DFT results

Formula, Space group, System, Theory, Remark, Result
Al3GaP4, "P-43m, No. 215", "B_i, alloy with an ordered atomic arrangement", r²SCAN with HSE06 band edges, a lower state may be missing; a charge may not be stable, 0–0 transition energy for hole capture starting from charge state 0 1.69 eV; relaxation energy for hole capture in charge state 0 0.23 eV; average phonon energy ⟨ħω⟩ for hole trapping at a defect of charge 0 43 meV; lower bound on the electron–phonon coupling strength (Huang–Rhys S) for hole capture at defect charge 0 5.2; classical NMP hole-capture barrier (initial charge state 0) 2.37 eV; emission bandwidth at 300 K for hole capture by a center of charge 0 0.28 eV
hafnium zirconate, "P21, No. 4", "Ag_Zr, alloy with an ordered atomic arrangement", r²SCAN with HSE06 band edges, -, 0–0 transition energy for hole capture starting from charge state -3 2.94 eV; relaxation energy for hole capture in charge state -3 0.88 eV; average phonon energy ⟨ħω⟩ for hole trapping at a defect of charge -3 56 meV; lower bound on the electron–phonon coupling strength (Huang–Rhys S) for hole capture at defect charge -3 15.7; classical NMP hole-capture barrier (initial charge state -3) 1.20 eV; emission bandwidth at 300 K for hole capture by a center of charge -3 0.59 eV
B-Ta2O5, C2/c, interstitial Co, DFT-HSE06, a lower state may be missing; this method missed its lab check on levels, 0–0 transition energy for hole capture starting from charge state +1 3.78 eV; relaxation energy for hole capture in charge state +1 1.18 eV; average phonon energy ⟨ħω⟩ for hole trapping at a defect of charge +1 57 meV; lower bound on the electron–phonon coupling strength (Huang–Rhys S) for hole capture at defect charge +1 20.6; classical NMP hole-capture barrier (initial charge state +1) 1.43 eV; luminescence band maximum for radiative capture of a hole by the defect with charge +1 2.60 eV
Al3As4In, "P-43m, No. 215", "O_As, alloy with an ordered atomic arrangement", r²SCAN with HSE06 band edges, this method missed its lab check on levels, 0–0 transition energy for hole capture starting from charge state 0 1.20 eV; relaxation energy for hole capture in charge state 0 0.73 eV; average phonon energy ⟨ħω⟩ for hole trapping at a defect of charge 0 23 meV; lower bound on the electron–phonon coupling strength (Huang–Rhys S) for hole capture at defect charge 0 31.8; classical NMP hole-capture barrier (initial charge state 0) 0.08 eV